MoAs2O6 (No. 41) | r2SCAN+rVV10 | magnetic moment per atom 0.00 μ_B/atom
GeB31N32 (No. 44) | r2SCAN+rVV10 | formation energy -1.29 eV/atom